Computed values

Zr3Si2 (space group P4/mbm, #127), (001) face | learned potential, on a structure that it relaxed and DFT didn't | CO adsorption energy from a machine learning potential (structure relaxed with that potential, not DFT) -3.56 eV
LaNiRuB2 (space group I-4m2, #119), (001) face | learned potential, on a structure that it relaxed and DFT didn't | CO adsorption energy from a machine learning potential (structure relaxed with that potential, not DFT) -1.64 eV
TiPdSi (space group Pnma, #62), (210) face | learned potential, on a structure that it relaxed and DFT didn't | CO adsorption energy from a machine learning potential (structure relaxed with that potential, not DFT) -1.07 eV
Ti5Al2Sn (space group I4/mmm), (114) surface | learned potential, on a structure that it relaxed and DFT didn't | CO adsorption energy from a machine learning potential (structure relaxed with that potential, not DFT) -2.19 eV
Zr2Cd3In3 (space group Pmmm, #47), (112) face | learned potential, on a structure that it relaxed and DFT didn't | CO adsorption energy from a machine learning potential (structure relaxed with that potential, not DFT) -1.36 eV
Pd3Cu2 (space group P4/mmm, #123), (105) face | learned potential, on a structure that it relaxed and DFT didn't | CO adsorption energy from a machine learning potential (structure relaxed with that potential, not DFT) -1.682 eV
MnFePd6 (space group P4/mmm, #123), (112) face | learned potential, on a structure that it relaxed and DFT didn't | CO adsorption energy from a machine learning potential (structure relaxed with that potential, not DFT) -1.63 eV
Hf3Si2 (space group P4/mbm, #127), (001) face | learned potential, on a structure that it relaxed and DFT didn't | CO adsorption energy from a machine learning potential (structure relaxed with that potential, not DFT) -3.73 eV
Nb4ZnSi (space group P4/mcc, #124), (100) face | learned potential, on a structure that it relaxed and DFT didn't | CO adsorption energy from a machine learning potential (structure relaxed with that potential, not DFT) -2.92 eV
HfTaC2 (space group R-3m, #166), (10-14) face, slab: large | learned potential, on a structure that it relaxed and DFT didn't | CO adsorption energy from a machine learning potential (structure relaxed with that potential, not DFT) -0.662 eV
Cs3MnCl5 (space group I4/mcm, #140), (100) face, slab: large | learned potential, on a structure that it relaxed and DFT didn't | CO adsorption energy from a machine learning potential (structure relaxed with that potential, not DFT) -0.18 eV
CaRuSn2 (space group Cmcm, #63), (010) face | learned potential, on a structure that it relaxed and DFT didn't | CO adsorption energy from a machine learning potential (structure relaxed with that potential, not DFT) -1.54 eV